beta-Ga2O3, complex formed by a fluorine-on-oxygen substitution and a magnesium-on-gallium substitution, charge +1, spin 1/2, on the O site with 3 Ga at a mean 1.91 Å and the Ga site with 6 O at a mean 2.00 Å, about C1 symmetry, nucleus: Ga with 6 O at 1.93 to 2.11 Å, 2.11 Å from the atom with the most spin / HSE06 (remark: the isotropic part lacks core polarization) / gallium-69 contact hyperfine constant: -38.6 MHz / axial hyperfine coupling constant b of ⁶⁹Ga (with A∥ = a + 2b): -0.36 MHz
Cl-covered Ru(10-10) at a coverage of 17.4 Cl atoms/nm², starting from the clean surface, in-plane supercell area: 0.92 nm2 / r2SCAN+rVV10 (remark: a rebuilt layer, which a real surface needn't reach; its electronic state is in doubt; r2SCAN+rVV10's magnetism here may be an artefact) / no. of broken back bonds (whole cell): 16
polar orthorhombic (Pca21) Hf0.5Zr0.5O2 with Si on 6.25% of the cation sites and Ce on 6.25% of the cation sites, stress-free, one quasi-random Hf14Zr14Si2Ce2O64 cell, single domain, axis 1 the long one and 3 along the polarization as counted from fluorite / r2SCAN+rVV10 (remark: not checked against measurements) / second-order elastic constant C44: 78 GPa / second-order elastic constant C55: 53 GPa / second-order elastic constant C66: 95 GPa
ordered Hf0.5Zr0.5O2 (space group No. 7), interstitial nitrogen atom, μ_tot(q = -2) = 1 μB, μ_tot(q = -3) = 0 μB / HSE06 (remark: one charge is never the lowest (negative U); the same atoms are lower as another defect) / ΔQ (-2/-3): 3.51 amu^½ Å / max. atomic displacement, -2/-3: 0.17 Å
insertion SiF4(g) + SiF2(g) → SiF3SiF3(g) / transition-state theory with Eckart tunneling on ωB97M-V//ωB97X-D3(BJ) (remark: this method missed its lab check on rates; may be far slower at low pressure) / log10 P_rxn (per collision, T = 100 °C, high-pressure limit): -16.5 / log10 P_rxn (per collision, T = 200 °C, high-pressure limit): -13.9 / log10 P_rxn (per collision, T = 300 °C, high-pressure limit): -12.2 / log10 P_rxn (per collision, T = 400 °C, high-pressure limit): -11.0
amorphous InGaO_x (In/Ga = 1/5), In atom (bonded to 6 O at 2.07 to 2.55 Å), defect-free, melt-quenched sample 5 / HSE06 on r2SCAN geometries (remark: such values missed their lab check, which had only other elements; a learned potential made the glass) / quadrupole coupling constant C_Q of ¹¹⁵In: -268 MHz
hexagonal TaN (space group No. 189), interstitial gallium atom / RPBE on r2SCAN geometries (remark: not checked against measurements; may not be converged with the cell's size; it pushes an atom of N off its site) / solution energy of Ga relative to bulk Ga: 7.62 eV
anatase polymorph of TiO2 with substitution of 1 Ti by Zn and 2 O by F in every 16 formula units, stress-free P-4m2 cell, most stable atomic arrangement found, axes from the ideal anatase unit cell (a ≤ b) / PBEsol (remark: the same calculation in r2SCAN+rVV10 missed its lab check) / frequency of the soft mode polarized along a: 152 cm-1 / soft-mode frequency along the b axis: 152 cm-1 / soft phonon frequency for polarization along c: 323 cm-1 / soft-mode dielectric strength normalised to the sum over all polar phonons (E ∥ a): 0.12 / fractional soft-mode contribution to ε_ion along b: 0.12 / proportion of the ionic dielectric response along c arising from the soft phonon: 0.64
free-standing θ-Al2O3(010) slab (C2/m) with 10 cation layers, hkl in the 11.8 × 2.9 × 5.6 Å cell setting, 6 H2O/64 Å² adsorbed on each face / r2SCAN+rVV10 (remark: not checked against measurements) / cation sublattice layer spacing L1–L2 (L1 at the surface, both faces averaged): 1.472 Å / cation sublattice layer spacing L2–L3 (L1 at the surface, both faces averaged): 1.441 Å / cation sublattice layer spacing L3–L4 (L1 at the surface, both faces averaged): 1.462 Å / cation sublattice layer spacing L4–L5 (L1 at the surface, both faces averaged): 1.443 Å / cation sublattice layer spacing L5–L6 (L1 at the surface, both faces averaged): 1.459 Å
an intermediate of the gas-phase ligand exchange ReCl5 + AlI3 → ReCl4I + AlClI2, triplet, with both the old and the new bonds / PBE0-D3(BJ)//ωB97X-D3(BJ) (remark: not checked against measurements; strong spin-orbit coupling is left out) / enthalpy minus the summed enthalpies of the isolated reactants, all at 298 K: -97.6 kJ mol⁻¹
a rearranged form of amorphous Si3N4 with F and NH, after adsorbing 0.9 HF per nm², 1.16 nm² cell / rev-vdW-DF2//r2SCAN+rVV10 (remark: a rebuilt layer, which a real surface needn't reach; one patch of a glass that a learned potential made) / change in the vacuum level from the unmodified surface, with potentials aligned deep in the slab: -0.12 eV
gas-phase reaction Nb(CH3)3Cl2 + HCOOH → Nb(HCOO)(CH3)2Cl2 + CH4 / CCSD(T)//ωB97X-D3(BJ) (remark: the same calculation in ωB97M-V missed its lab check on activation energies; its basis overbinds saddles with such heavy atoms, so the barrier is probably too low) / activation enthalpy at 298 K relative to the separated reactants on the singlet surface: 4.1 kJ mol⁻¹